Simulation summary

[RPBE ΔSCF on r2SCAN+rVV10 geometries] Ir(111), with a quarter layer of O in fcc hollows (2×2), surface Ir atom (bonded to 9 Ir, and to I of the adsorbate; 1.3 Å below the adsorbate-free surface's top heavy atom; one of 3 alike) beside reacted HI (split into I (on Ir) and H (on O)), coverage 0.98 per nm² (remark: its lab check passed, but had no case like this; other products may be lower): core-level Ir 4f7/2 binding energy (from the Fermi level, calibrated to one measured line) = 60.48 eV, core-level Ir 4f7/2 binding-energy shift (relative to the substrate's own line) = -0.33 eV